Computed values

monoclinic ZrSeS4 (P2/m) by HSE06+D3(BJ) => atomic volume 20.8 Å³ per atom
Sn2SiGe5 (Cm) by DFT-LDA => atomic volume 24.8 Å³ per atom
monoclinic Mg4CaSrP2As2 (Cm) by r2SCAN meta-GGA => atomic volume 23.3 Å³ per atom
tetragonal Sc8SiC5 (I-4) by HSE06 hybrid DFT => atomic volume 15.0 Å³ per atom
tetragonal AlFeLa2O6 (I4/m), +3% biaxial strain parallel to (001) by HISS (remark: not the ground state) => atomic volume 11.8 Å³ per atom
Nb2Ru (P4/mmm) by DFT (PBEsol) => atomic volume 16.1 Å³ per atom
tetragonal Sn2Au2La (I4/mmm) by DFT (PBEsol) => atomic volume 23.9 Å³ per atom
PbSe2 (Pa-3), -1.2% biaxial strain in the (111) plane by DFT-LDA => atomic volume 28.8 Å³ per atom
hexagonal Ga3Co2Ti3 (P-62m) by HSE06 hybrid DFT => atomic volume 14.1 Å³ per atom
tetragonal In2AuSrGe (I4mm) by DFT (PBEsol) => atomic volume 24.1 Å³ per atom
hexagonal InRbPH (P63mc) by DFT (PBEsol) => atomic volume 24.2 Å³ per atom
hexagonal ZnLi3 (P-6m2) by DFT (PBEsol) => atomic volume 16.8 Å³ per atom
La2CoSn (R3m) by vdW-DF => atomic volume 27.6 Å³ per atom
tetragonal AlCu2 (I4/mmm) by HSE06 hybrid DFT => atomic volume 12.7 Å³ per atom
rhombohedral ZnCd6S7 (R3m) by DFT (PBEsol) => atomic volume 23.9 Å³ per atom
Sc2Se3 (R-3c) by PET-MAD-S 1.6 (machine-learned potential) => atomic volume 24.4 Å³ per atom